With binary-encounter-Bethe (BEB) theory on Hartree-Fock orbitals with an ωB97M-V threshold, we obtain for gaseous Hf(NH3) (name: amminehafnium) (remark: not checked against measurements; Hartree-Fock's electronic state may differ from DFT's) a rate coefficient for ionization by electron impact (Maxwell–Boltzmann distribution, k_BT_e = 2 eV) of 6.7e-15 m³/s, a rate coefficient for ionization by electron impact (Maxwell–Boltzmann distribution, k_BT_e = 3 eV) of 2.2e-14 m³/s, a rate coefficient for ionization by electron impact (Maxwell–Boltzmann distribution, k_BT_e = 5 eV) of 6.5e-14 m³/s and a rate coefficient for ionization by electron impact (Maxwell–Boltzmann distribution, k_BT_e = 10 eV) of 1.7e-13 m³/s.
Calculations on wurtzite Al0.67Sc0.33N with La on 8.33% of the cation sites ((0001) film at +2% biaxial strain, one quasi-random Al28Sc16La4N48 cell, single domain) with r2SCAN (remark: the same calculation in r2SCAN+rVV10 missed its lab check) yield a d33,eff of a clamped film along the film normal of 15.95 pm/V.
Calculations on the etch step (*O)3Ge(OH) + HF(g) → (*O)3GeF + H2O(g) (HF replacing OH; Ge in place of the reacting Si atom) on α-cristobalite SiO2(101) with 4.9 single silanols per nm² (1.63 nm² cell) with HSE06-D3(BJ)//r2SCAN+rVV10 (remark: r2SCAN+rVV10 missed its lab check on barriers) yield an E_act (adsorbed reactants → TS) of 1.01 eV, an energy of the transition state with respect to the infinitely separated reactants of 0.39 eV and an energy barrier for the back reaction from the adsorbed product complex of 1.16 eV.
With TASK, we obtain for near-interfacial V_O defect with one N atom added, a-HfO2 on a-In2O3 (1.3 Å into the a-In2O3 from interface 1) (remark: one site in one model; shallow levels aren't counted; includes a wider rearrangement of the stack) a stable charge state at the VBM of amorphous In2O3 of 4 e and a stable charge state at the CBM of amorphous In2O3 of -1 e.
Calculations on an O atom (neighbours Ga at 1.86 Å (which has 4 O), Ga at 1.87 Å (3 O), Ga at 1.94 Å (4 O); 3.0 Å from the defect) at an O vacancy holding two H (charge +1; as H2; the missing O was bonded to 1 Ga and 2 Zn; nearest metals Ga at 1.8 Å, Zn at 2.6 Å, Zn at 2.8 Å, In at 3.1 Å and Ga at 3.7 Å) in amorphous InGaZnO4 of low density (4.75 g/cm³) with r2SCAN (remark: a learned potential made the glass; the structure isn't a minimum in HSE06; this form is never the stable one in HSE06) yield a site-projected s spin magnetisation (PAW sphere) of 0.005 electrons and an α minus β p-electron population in the atom's PAW sphere of 0.054 electrons.
Calculations on the reaction Ru(tmm)(CO)3 → Ru(tmm)(CO)2* + CO* (Ru(tmm)(CO)3 = tricarbonyl(trimethylenemethane)ruthenium) at a full inhibitor layer of benzotriazole (bound by benzotriazole → C6H4N3* + ½ H2; 5.0 per nm²), less one molecule per cell, on clean TiN(100) (1.78 nm² supercell, gas pressure 10 Pa) with transition-state theory on rev-vdW-DF2//r2SCAN+rVV10 (remark: not checked against measurements; a higher saddle may lie on the way; from a constrained structure, not a true saddle; with estimated vibrations) yield a k_B T² d ln k/dT for the reaction from the adsorbed state at 250 °C of 3.32 eV, a base-10 logarithm of the unimolecular rate constant from the adsorbed state in s⁻¹ at 250 °C of -20.7, a log10 of the rate constant of the reverse reaction in s⁻¹ at 250 °C of -0.1 and a log10 of the forward turnover frequency in s⁻¹ at 250 °C, neglecting the reverse reaction of -31.5.
With PBEsol, we obtain for Hf0.5Zr0.5O2 in the polar orthorhombic Pca2_1 phase (film orientation (111), biaxial strain -3%, alloy model: one Hf16Zr16O64 SQS, domain state: single, tensor axes: 1 = long axis, 3 = P direction from the fluorite reference) (remark: not checked against measurements) a d33,eff of a clamped film along the film normal of -3.89 pm/V.
With HSE06-D3(BJ)//r2SCAN+rVV10, we obtain for the etch step (*Si)2(*SiH)SiH + HCl(g) → (*Si)2SiHCl + *SiH2 (HCl breaking the Si-Si dimer bond; doped with As; As in place of a subsurface Si, two bonds from the site) on Si(100)-(2×1), with one H on each dimer atom (1.18 nm² cell) (remark: a state is metallic, and so sensitive to the k-mesh; for very heavy doping, and the dopant's effect is uncertain by about 0.1 eV; its electronic state is in doubt; its k-points omit Γ, so the gap may be too wide) a theoretical thin-slab energy gap with the products still on the surface, taking surface states into account of 0.05 eV.
With rev-vdW-DF2, we obtain for the SiCl* adlayer on HfSi(210) (Si termination, b < c < a) (slab area 1.07 × 10⁻¹⁴ cm² per cell) a work function Φ at 0.9 nm⁻² of 4.64 eV, an average net Bader charge on each adsorbate at 0.9 nm^-2 of -0.53 e, a work function Φ at 3.7 nm⁻² of 5.03 eV, an average net Bader charge on each adsorbate at 3.7 nm^-2 of -0.41 e, a work function Φ at 4.7 nm⁻² of 4.97 eV and an average net Bader charge on each adsorbate at 4.7 nm^-2 of -0.39 e.
With ωB97M-V//ωB97X-D3(BJ), we obtain for gaseous MnCl(CO) (name: carbonylchloromanganese) (remark: not checked against measurements) an IE_v of 7.68 eV and an ionization energy (adiabatic) of 7.13 eV.
With r2SCAN+rVV10, we obtain for CF3/hydroxylated α-Al2O3(0001), bridging OH density 15.3 nm⁻² (molecularly adsorbed at 0.73 per nm²) a Bader net charge on the adsorbed molecule or its fragments of -0.04 e, a vacuum level shift ΔE_vac due to adsorption of 0.33 eV and an absolute Hirshfeld spin moment of the adsorbate of 0.92 μ_B.
Calculations on tetrakis(tert-butoxo)hafnium adsorbed on a full inhibitor layer of trimethoxy(propyl)silane (bound by Si(nPr)(OMe)3 + H* → SiC5H13O2* + CH4O; 2.5 per nm²), less one molecule per cell, on a-HfO2 (6.7 OH/nm²) (1.19 nm² supercell, gas pressure 10 Pa) with transition-state theory on ωB97M-V//r2SCAN+rVV10 (remark: not checked against measurements; crowded by its periodic images; one patch of a glass that a learned potential made; with estimated vibrations) yield a log10 of the equilibrium fractional coverage of the molecular (non-dissociated) precursor state at 250 °C, ignoring its reactions of -5.5.
Calculations on dissociation of adsorbed N2 into 2 N adatoms on the Al-terminated RuAl(100) surface with rev-vdW-DF2 yield a breaking N–N bond length in the transition state of 2.03 Å, an absolute value of the transition-state imaginary frequency, frozen slab of 402 cm⁻¹, a net Bader charge of the adsorbate at the transition state of -3.07 e and a ZPE correction to E_a,fwd of -0.05 eV.
With one-shot HSE06 on r2SCAN+rVV10 orbitals and geometries, we obtain for a free-standing (111) film of 5 cation layers cut from monoclinic (P21/c) ZrO2 (with 4 H2O taken up on each face per 49 Å² cell) (remark: not checked against measurements; sensitive to the arrangement of H) an ionization energy shift with respect to the bare film (referenced to the bulk band edge, average of both faces) of -0.80 eV.
Calculations on O–O bond breaking (O2* → 2 O*) on Ru(0001) at an acac precoverage of 1.9 per nm² (1.59 nm² cell, acac: acetylacetonate) with rev-vdW-DF2 (remark: not checked against measurements; an adsorbed state may be short-lived) yield an energy of reaction with all species adsorbed separately of -3.15 eV.
With r2SCAN+rVV10, we obtain for a free-standing (111) film of 5 cation layers cut from polar orthorhombic (Pca21) Hf0.5Zr0.5O2 (polar axis c, Hf and Zr in alternate planes, with 1 × (F⁻ added on the positive face and H⁺ added on the negative face) per 45 Å² cell) (remark: not checked against measurements) an average bond distance in metal layer 1 counting from the positively polarised surface of 2.125 Å, an average bond distance in metal layer 2 counting from the positively polarised surface of 2.139 Å, an average bond distance in metal layer 3 counting from the positively polarised surface of 2.140 Å, an average bond distance in metal layer 4 counting from the positively polarised surface of 2.139 Å and an average bond distance in metal layer 5 counting from the positively polarised surface of 2.119 Å.